Calculated properties

When LaFeCoB2 (space group #119) is calculated with GGA-PBEsol, the average DOS within approximately ±0.2 eV of the Fermi level is 0.435 states/eV per atom, the modulus of rigidity (Hill average) is 78.13 GPa, the isotropic Young's modulus in the Voigt–Reuss–Hill (VRH) scheme is 198.2 GPa, the single-crystal elastic constant C11 is 311.1 GPa, the single-crystal elastic constant C12 is 81.71 GPa and the single-crystal elastic constant C13 is 81.47 GPa. We ran r²SCAN on a (100)-oriented LaYSbO2 surface (space group #107) (3.9 Å thick film) and found that its average DOS within approximately ±0.2 eV of the Fermi level is 0.395 states/eV per atom. We ran HISS on a (010)-oriented Sc3As2 surface (space group #62) (5.8 Å thick film) and found that its average DOS within approximately ±0.2 eV of the Fermi level is 0.667 states/eV per atom. We ran DFT-LDA on a (010)-oriented Sc6Se2S3 surface (space group #12) (11.0 Å thick film) and found that its average DOS within approximately ±0.2 eV of the Fermi level is 0.744 states/eV per atom. When BaPd2P4 (space group #139) is calculated with GGA-PBEsol, the average DOS within approximately ±0.2 eV of the Fermi level is 0.282 states/eV per atom. When PdIn4 (space group P4/nbm) is calculated with GGA-PBEsol, the average DOS within approximately ±0.2 eV of the Fermi level is 0.387 states/eV per atom. We ran SCAN+rVV10 on WIr2Al (space group #123) and found that its average DOS within approximately ±0.2 eV of the Fermi level is 0.199 states/eV per atom and its Fermi velocity averaged over the Fermi surface is 9.488 10⁵ m/s. We ran DFT-LDA on a (001)-oriented NbRhNi2 surface (space group #59) (9.2 Å thick film) and found that its average DOS within approximately ±0.2 eV of the Fermi level is 0.801 states/eV per atom. When a (100)-oriented film of BaPtGa3 (≈11 Å thick, Ga → In substitution at the outermost Ga sites) is calculated with r²SCAN, the average DOS within approximately ±0.2 eV of the Fermi level is 0.522 states/eV per atom. When a (10-10)-oriented Y4PdAg2Ga surface (space group #166) (4.3 Å thick film) is calculated with GGA-PBEsol, the average DOS within approximately ±0.2 eV of the Fermi level is 1.099 states/eV per atom. We ran r2SCAN+rVV10 on PtPd4Cu4 (space group #139) and found that its average DOS within approximately ±0.2 eV of the Fermi level is 0.695 states/eV per atom. When a (010)-oriented Sr2Pt2Sn surface (space group #15) (8.9 Å thick film) is calculated with mBEEF, the average DOS within approximately ±0.2 eV of the Fermi level is 0.494 states/eV per atom. We ran mBEEF on a (110)-oriented MnFe3Co surface (space group #44) (6.0 Å thick film) and found that its average DOS within approximately ±0.2 eV of the Fermi level is 1.078 states/eV per atom, its spin polarization around the Fermi energy is -67.48 % and its largest atomic spin magnetic moment is 3.469 Bohr magnetons. We ran GGA-PBEsol on a (100)-oriented Pu2Rh2In surface (space group #127) (3.7 Å thick film) and found that its average DOS within approximately ±0.2 eV of the Fermi level is 3.745 states/eV per atom, its spin polarization around the Fermi energy is 83.89 % and its largest atomic spin magnetic moment is 4.766 Bohr magnetons. When the (10-10) surface of LuPtSn (space group P-62m) (12.8 Å film) is calculated with GGA-PBEsol, the average DOS within approximately ±0.2 eV of the Fermi level is 0.521 states/eV per atom. When a (10-10)-oriented LaY2In6 surface (space group #191) (7.4 Å thick film) is calculated with MS-PBEl (remark: doubtful), the average DOS within approximately ±0.2 eV of the Fermi level is 0.662 states/eV per atom. When YRh2Ga2 (space group #129) is calculated with GGA-PBEsol, the average DOS within approximately ±0.2 eV of the Fermi level is 0.512 states/eV per atom. We ran HSE on a (10-10)-oriented Mg4Rh2PtAu surface (space group #166) (3.8 Å thick film) (remark: doubtful) and found that its average DOS within approximately ±0.2 eV of the Fermi level is 0.325 states/eV per atom. When La3Pt2NiIn3 (space group #189) is calculated with OFR2, the average DOS within approximately ±0.2 eV of the Fermi level is 0.802 states/eV per atom. When a (0001)-oriented MgGa2 surface (space group #194) (13.6 Å thick film) is calculated with optB86b-vdW (remark: doubtful), the average DOS within approximately ±0.2 eV of the Fermi level is 0.443 states/eV per atom. When the (110) surface of In2Ge (space group Fm-3m) (11.9 Å film) is calculated with WC, the average DOS within approximately ±0.2 eV of the Fermi level is 0.564 states/eV per atom. When a (11-20)-oriented film of TiRhGe (thickness ≈ 9 Å, indices referred to the ordered cell, Ir substituted for the outermost Rh) is calculated with BEEF-vdW, the average DOS within approximately ±0.2 eV of the Fermi level is 0.801 states/eV per atom. When a (010)-oriented Y2Rh2Zn surface (space group #71) (5.8 Å thick film) is calculated with HSE (remark: doubtful), the average DOS within approximately ±0.2 eV of the Fermi level is 0.354 states/eV per atom. We ran rev-vdW-DF2 on a (11-20)-oriented Hf3TiP4 surface (space group #156) (9.0 Å thick film) and found that its average DOS within approximately ±0.2 eV of the Fermi level is 0.540 states/eV per atom. When a (100)-oriented WMo10 surface (space group #12) (14.3 Å thick film) is calculated with r²SCAN, the average DOS within approximately ±0.2 eV of the Fermi level is 0.687 states/eV per atom. We ran GGA-PBEsol on a (110)-oriented CaYAgAl surface (space group #216) (12.8 Å thick film) and found that its average DOS within approximately ±0.2 eV of the Fermi level is 0.777 states/eV per atom. We ran DFT-LDA on the (001) surface of NbPtAu (space group Cmcm) (4.6 Å film) and found that its average DOS within approximately ±0.2 eV of the Fermi level is 0.958 states/eV per atom. We ran HSE on a (010)-oriented CoCu5Al4 surface (space group #12) (5.9 Å thick film) and found that its average DOS within approximately ±0.2 eV of the Fermi level is 0.348 states/eV per atom and its largest atomic spin magnetic moment is 1.973 Bohr magnetons. When a (110)-oriented NbRhCoGa surface (space group #216) (6.4 Å thick film) is calculated with r²SCAN, the average DOS within approximately ±0.2 eV of the Fermi level is 0.547 states/eV per atom, the spin polarization around the Fermi energy is -0.37 % and the largest atomic spin magnetic moment is 1.353 Bohr magnetons. We ran HSE on a (110)-oriented film of Sc2CuS (thickness ≈ 10 Å, indices referred to the ordered cell, Lu substituted for the outermost Sc) and found that its average DOS within approximately ±0.2 eV of the Fermi level is 0.493 states/eV per atom. When CaHfNi2 (space group #123) is calculated with r²SCAN, the average DOS within approximately ±0.2 eV of the Fermi level is 0.588 states/eV per atom and the Fermi velocity averaged over the Fermi surface is 4.580 10⁵ m/s. We ran r2SCAN+SOC on a (10-10)-oriented Ti2Ru3Ga surface (space group #164) (11.1 Å thick film) and found that its average DOS within approximately ±0.2 eV of the Fermi level is 0.433 states/eV per atom.